Simulation summary

1. hexagonal Pd$_2$Ge, (0001) facet: DFT (r2SCAN) (remark: on the Pd3Ge side of (0001), with the saddle 0.32 eV below the gas) dissociative adsorption barrier of gas-phase H$_2$S (r2SCAN) 0.00 eV
2. BaPd$_5$Si$_2$ (space group #71), (001) facet: the study of a molecule's splitting in DFT (r²SCAN, on a path from the gas that only a learned potential relaxed) (remark: on (001)) dissociative adsorption barrier of gas-phase H$_2$S (r2SCAN) 0.00 eV
3. Sr$_4$PdBi$_8$ (space group #25), (113) facet: DFT (r2SCAN) (remark: on the Pd side of (113), with the saddle 0.36 eV below the gas) dissociative adsorption barrier of gas-phase H$_2$S (r2SCAN) 0.00 eV
4. potarite (PdHg) (space group P4/mmm), (110) surface: DFT (r2SCAN) (remark: on (110), next to Pd) dissociative adsorption barrier of gas-phase H$_2$S (r2SCAN) 0.19 eV, dissociation barrier of adsorbed H$_2$S (r2SCAN) 0.62 eV, r²SCAN transition state energy for dissociative chemisorption of H$_2$S 0.189 eV
5. La$_2$Pd$_2$In (space group #127), (201) facet: the study of a molecule's splitting in DFT (r²SCAN, on a path from the gas that only a learned potential relaxed) (remark: on (201)) dissociative adsorption barrier of gas-phase H$_2$S (r2SCAN) 0.00 eV
6. NiAs-type PtSb, (11-20) facet: DFT (r2SCAN) (remark: on (11−20), next to Pt) dissociative adsorption barrier of gas-phase H$_2$S (r2SCAN) 0.24 eV, dissociation barrier of adsorbed H$_2$S (r2SCAN) 0.51 eV, r²SCAN transition state energy for dissociative chemisorption of H$_2$S 0.237 eV, dissociative chemisorption energy of H$_2$S with fragments on neighbouring sites at the r²SCAN level -0.61 eV
7. CaPdIn (space group Pnma), (101) surface: DFT (r2SCAN) (remark: on (101), with the saddle 0.54 eV below the gas) dissociative adsorption barrier of gas-phase H$_2$S (r2SCAN) 0.00 eV
8. BaPd2In5 (space group Immm), (103) surface: DFT (r2SCAN) (remark: on (103), with the saddle 0.18 eV below the gas) dissociative adsorption barrier of gas-phase H$_2$S (r2SCAN) 0.00 eV
9. Sc$_2$Pt$_3$Si$_5$ (space group #36), (010) facet: DFT (r2SCAN) (remark: on (010), with the saddle 0.25 eV below the gas) dissociative adsorption barrier of gas-phase H$_2$S (r2SCAN) 0.00 eV
10. FePt$_4$ (space group #87), (121) facet: DFT (r2SCAN) (remark: on (121)) dissociative adsorption barrier of gas-phase H$_2$S (r2SCAN) 0.00 eV
11. Cr3Pd13 (space group Amm2), (111) surface: DFT (r2SCAN) (remark: on the CrPd3 side of (111), with the saddle 0.77 eV below the gas) dissociative adsorption barrier of gas-phase H$_2$S (r2SCAN) 0.00 eV
12. Pd2CdIn2 (space group P-3m1), (0001) surface: DFT (r2SCAN) (remark: on (0001), with the saddle 0.04 eV below the gas) dissociative adsorption barrier of gas-phase H$_2$S (r2SCAN) 0.00 eV